DFT results

crystal & system & functional & remark & lower bound on log₁₀(r_TiN(100)/r_Si3N4) at 150 °C & lower bound on log₁₀(r_TiN(100)/r_Si3N4) at 250 °C & lower bound on log₁₀(r_TiN(100)/r_Si3N4) at 350 °C & upper estimate of the log10 relative uptake rate, TiN (100) versus Si3N4, at 150 °C & upper estimate of the log10 relative uptake rate, TiN (100) versus Si3N4, at 250 °C & upper estimate of the log10 relative uptake rate, TiN (100) versus Si3N4, at 350 °C \\
\hline
bare TiN(100) versus amorphous Si3N4 with 4.3 NH2 and 4.3 NH per nm² & initial uptake of bis(cyclopentadienyl)ruthenium after the inhibitor butanal (100 Pa; a full layer wherever it stays), precursor at 10 Pa & transition-state theory on optB88-vdW//r2SCAN+rVV10 (no better than guessing on published processes) & r2SCAN+rVV10 missed its lab check on sticking probabilities; first steps on ideal surfaces, not a film's selectivity; one patch of a glass that a learned potential made; the limits are for a further step that takes 1 s or no time; the slab has a lower form; this approach missed its lab check on selectivity; uptake on TiN(100) is rough & -26.4 & -23.6 & -21.6 & -14.6 & -11.6 & -9.6 \\